Calculated properties

27R-silicon carbide in #160, +3% biaxial strain in the (0001) plane, other dimensions held by LAK => electron effective mass 0.40 m0; vs measured: unstrained SiC (α, wurtzite, P63mc): electron mass = 0.6 m_e
La2YLuO6 in Pm, -1.2% uniaxial strain along [010] by PBE (remark: doubtful) => electron effective mass 1.28 m0
WCrO6 in P21/m by rev-vdW-DF2 => electron effective mass 1.20 m0
BaSrHf2O6 in #123, +1.6% biaxial strain in the (110) plane, other dimensions held by RPBE => electron effective mass 0.51 m0